Compound	Space group	Method	Remark	Polycrystalline transverse sound velocity [km/s]	ΘD (elastic) [K]
ordered ZnTe₀.₂S₀.₄Se₀.₄	P1, #1	PET-MAD-S 1.6 (machine-learned potential)	-	2.455	289.1
Sr₃PbCu₂O₄F₄	Amm2, #38	SevenNet-l3i5 (machine-learned potential)	-	2.547	343.4
PtPd4Ag2Au2	Immm	PET-OMAD-S (machine-learned potential)	-	1.833	246.9
BaLa₃Mg₁₀Si₆	I4mm, #107	MACE-MPA-0 (machine-learned potential)	-	3.119	359.2
ordered CaTa₀.₅Nb₁.₅Ru₃	I4mm, #107	r²SCAN	-	2.897	371.6
Hg3Mg6Se4S2Te3	Cm	PET-OMat-S (machine-learned potential)	-	1.773	192.2
MnFe₄Ni₂Ga	Amm2, #38	PET-OMat-S (machine-learned potential)	-	2.700	399.0
Ti₂AgAu₃Ga₂	P4mm, #99	MACE-MPA-0 (machine-learned potential)	-	1.407	183.9
Cu₂AgNi₃O₆	C2/m, #12	CHGNet 0.3.0 (machine-learned potential)	-	1.675	252.1
Ta₃Cu₂AuZn₆	Cmmm, #65	r²SCAN	-	2.305	313.9
Pt9Ag5Au	Cm	EAM (force field)	-	1.689	228.2
TaNbCoSi₂	Imm2, #44	HSE	-	3.973	547.0
Co₂Ni₃Al₃	Amm2, #38	SevenNet-0 (machine-learned potential)	doubtful: it relaxed to a cell whose proportions differ from the given one's by over 8%	2.636	389.9
Sc4Mn4Si3Ge	Pm	MACE-MPA-0 (machine-learned potential)	-	3.336	437.3
Cs₂GeBr₃Cl₂I	Cm, #8	PET-OMat-S (machine-learned potential)	-	1.032	101.5
Cd₆Zn₆S₉Te₂Se	P31m, #157	Stillinger-Weber (force field)	-	2.749	317.0
La₂YScO₆	P2₁/c, #14	GGA-PBEsol	-	3.428	472.9
Mg4Zn4TeSSe6	Cm	SevenNet-0 (machine-learned potential)	-	2.137	242.4
Ti4Ru2Ir	P-1	PET-OMat-S (machine-learned potential)	-	3.100	418.4
SrCaMgP₂	Cmc2₁, #36	GGA-PBEsol	-	3.300	376.2
MgSn₂Pb₂Se₅	Cm, #8	SevenNet-l3i5 (machine-learned potential)	-	1.779	195.7
ordered TiSbTe₀.₇₅Se₀.₂₅	C2, #5	PET-MAD-S 1.6 (machine-learned potential)	-	2.400	279.7
Ba₆Sc₃AlO₁₂	Amm2, #38	SevenNet-0 (machine-learned potential)	-	2.666	347.4
Li₄Y₃LuPt₄Ge₄	P4̄3m, #215	PET-OMAD-S (machine-learned potential)	-	1.725	226.5
AlGa₄Sb₃Se₃	Pmm2, #25	PET-OMat-S (machine-learned potential)	-	2.038	217.8
VMo₃B₄	Pm, #6	r²SCAN	-	4.811	738.2
Rb6Tl3AsP2	C2	MACE-MPA-0+D3(BJ) (machine-learned potential)	-	1.139	114.8
Pb2SiGe7	Imm2	PET-OMAD-S (machine-learned potential)	-	2.112	237.6
La₃Y₅ScGa₆	F222, #22	PET-MAD-S 1.6 (machine-learned potential)	-	1.744	195.2
ordered Sc₂Si₀.₅Ge₀.₅O₅	I4̄m2, #119	rigid-ion Morse (force field)	-	5.062	718.7
Co₄PdNi	P3m1, #156	r²SCAN	-	3.015	444.8
FeAg₅PdCu₂	Fmm2, #42	MACE-MPA-0 (machine-learned potential)	-	1.900	253.1